zinc-blende InP (F-43m), P-site Te, charge +1, no free-carrier scattering, 1e20 defects/cm³
functional: HSE06 (partly with r2SCAN force constants) + T-matrix and Boltzmann transport
remark: the same calculation in r2SCAN missed its lab check on dopants that give free carriers; the defect's scattering is probably a little low
average phonon-defect relaxation rate 1/τ at 0.5 THz, force-constant change only: 0.0088 ns⁻¹
average phonon-defect relaxation rate 1/τ at 1 THz, force-constant change only: 0.29 ns⁻¹
average phonon-defect relaxation rate 1/τ at 1.5 THz, force-constant change only: 7.5 ns⁻¹
average phonon-defect relaxation rate 1/τ at 2 THz, force-constant change only: 33 ns⁻¹
average phonon-defect relaxation rate 1/τ at 3 THz, force-constant change only: 11 ns⁻¹

a vacancy of Se in free-standing monolayer InSe
functional: r2SCAN+rVV10
remark: such values missed their lab check
(0/-) level relative to the valence band maximum: 1.99 eV
(0/-) level's depth below the conduction band minimum: 0.08 eV
defect level ε(0/-1) with respect to the vacuum level: -4.28 eV
(-/2-) level relative to the valence band maximum: 2.72 eV
(-/2-) level's depth below the conduction band minimum: -0.65 eV
defect level ε(-1/-2) with respect to the vacuum level: -3.55 eV

an extra Y atom in organosilicate glass (SiCOH) with two methyl groups to three Si, charge +1, Fermi level at mid-gap, mean over cells' lowest sites
functional: DD-PBE0 on r2SCAN geometries
remark: not checked against measurements; the glass is a bond-switching model
solution energy (atomic Y reference): -4.98 eV

Ni/Si-terminated NiSi(111) with one Si atom in the outermost plane replaced by Pd, axes b < a < c
functional: r2SCAN+rVV10 on rescaled rev-vdW-DF2 geometries
remark: the same calculation in rev-vdW-DF2 missed its lab check on pure metals
energy to replace one silicon atom with palladium using the elemental solids as reservoirs: 0.71 eV
E_segr from a like site at 4.9 Å depth to this site (negative if exothermic): -0.74 eV

reaction Mo((CH3)3CN)2(N(CH3)2)(NH2)* → Mo((CH3)3CN)2(NH2)* + N(CH3)2* on Mo/N-terminated β-Mo2N(001)
functional: RPBE//rev-vdW-DF2
remark: this method puts whole depositions too far uphill; the program warned about an electronic state
ΔEr (each adsorbed species calculated separately): 0.38 eV

EtSH adsorbed on Si0.5Ge0.5(100)-(2×1), with one H on each dimer atom, coverage 0.82 per nm², intact
functional: RPA+rSE@PBEsol//r2SCAN+rVV10
remark: not checked against measurements; one random arrangement of the alloy
electronic adsorption energy ΔE_ads, exothermic negative: -0.30 eV

amorphous HfO₂ with 6.7 OH per 100 Å² of surface, reaction Ru(tmm)(CO)3 → Ru(tmm)(CO)2* + CO (Ru(tmm)(CO)3 = tricarbonyl(trimethylenemethane)ruthenium) at a full inhibitor layer of bis(dimethylamino)dimethylsilane (bound by SiMe2(NMe2)2 + H* → SiC4H12N* + C2H7N; 1.7 per nm²), less one molecule per cell,, 1.19 nm² cell, gas at 10 Pa
functional: transition-state theory on rev-vdW-DF2//r2SCAN+rVV10
remark: not checked against measurements; a spectator ligand has slipped on or left its metal; one patch of a glass that a learned potential made; with estimated vibrations
Arrhenius activation energy for reaction from the adsorbed state (250 °C): 1.87 eV
decadic logarithm of the rate coefficient in s⁻¹ for reaction out of the adsorbed state at 250 °C: -4.9
common logarithm of the rate coefficient for the reverse process (per second) at 250 °C: 5.1
log10 γ (γ = reaction probability per collision) at 250 °C: -15.0

orthorhombic TiSi₂ (Fddd), Ti-site vacancy, with a the shortest axis and c the longest
functional: r2SCAN meta-GGA
remark: not checked against measurements
ΔVm (b axis): 8.4 Å³
attempt frequency for hops along the b axis (Vineyard theory): 31 THz
modulus of the imaginary phonon frequency at the saddle-point configuration, jump along [010]: 4.7 THz

adsorbate-free (111) surface of CoSi₂ with Si/Co/Si as its top three atomic layers, N atom (bonded to 3 C, and to Si of the surface) of intact adsorbed NMe3, coverage 0.91 per nm²
functional: r2SCAN on r2SCAN+rVV10 geometries
Bader atomic charge q(N) in the electronic ground state: -1.28 e
Bader charge on N in the core-hole state, including the charge of the hole: -1.21 e
core-hole-induced increase in the adsorbate's Bader electron count (overestimates CT): 0.32

diamond cubic Si, substitutional Cu, charge +1, spin 1, about C3v symmetry
functional: DD-PBE0 on HSE06 geometries
remark: the ground state is unsure
spin population summed over all Cu atoms: 0.33 electrons
spin population summed over all Si atoms: 1.67 electrons

hexafluoroacetylacetone (enol) adsorbed on amorphous SiO2 with 4.1 OH per nm², coverage 0.69 per nm², intact
functional: r2SCAN+rVV10
remark: this method missed its lab check; one small patch, and a learned potential made the glass; the surface is metastable, as it has a lower form
electronic adsorption energy ΔE_ads, exothermic negative: -0.92 eV

diamond-cubic Ge, Si interstitial, neutral, 1e20 defects/cm³
functional: PBEsol (partly with r2SCAN force constants) + T-matrix and Boltzmann transport
remark: the same calculation in r2SCAN missed its lab check; from a small supercell, whose images affect the defect strongly; the host's gap nearly or wholly closes in this functional
mode-averaged phonon-defect scattering rate at ν = 0.5 THz: 0.11 ns⁻¹
mode-averaged phonon-defect scattering rate at ν = 1 THz: 2.5 ns⁻¹
mode-averaged phonon-defect scattering rate at ν = 1.5 THz: 67 ns⁻¹
mode-averaged phonon-defect scattering rate at ν = 2 THz: 97 ns⁻¹
mode-averaged phonon-defect scattering rate at ν = 3 THz: 84 ns⁻¹
mode-averaged phonon-defect scattering rate at ν = 4 THz: 100 ns⁻¹

Br adatom overlayer on Mo(111), 1.2 nm² cell
functional: r2SCAN+rVV10//rev-vdW-DF2
remark: the surface itself rearranges
mean energy of formation per adsorbate from Br₂(g) at 12.5 per nm²: -1.92 eV

amorphous InGaZnO_x (In/Ga/Zn molar ratio 10/1/1), O atom (bonded to 4 In at 2.07 to 2.31 Å), defect-free, quenched sample 1
functional: r2SCAN meta-GGA
remark: such values missed their lab check; a learned potential made the glass
C_Q(¹⁷O): 2.37 MHz
η (EFG): 0.79

amorphous In-Ga-Zn oxide (In:Ga:Zn = 3:1:2), O atom (bonded to 1 In, 1 Ga and 1 Zn; to 1 In, 1 Ga and 2 Zn without the defect; 3.50 Å from the defect) at interstitial H (charge -1; as a hydroxyl; nearest metals Zn at 2.5 Å, Ga at 2.9 Å, In at 2.9 Å, Ga at 2.9 Å and In at 3.0 Å)
functional: LAK on r2SCAN geometries
remark: such values missed their lab check; a learned potential made the glass; it may ionize in a larger cell; metals trap two of the electrons, and in HSE06 such forms are almost never as stable as charge +1
C_Q(¹⁷O): -3.01 MHz

a-InZnO (In:Zn = 1:1), O atom (bonded to 4 In at 2.16 to 2.31 Å), defect-free, quenched sample 3
functional: r2SCAN with semicore states
remark: such values missed their lab check; a learned potential made the glass
C_Q(¹⁷O): 1.58 MHz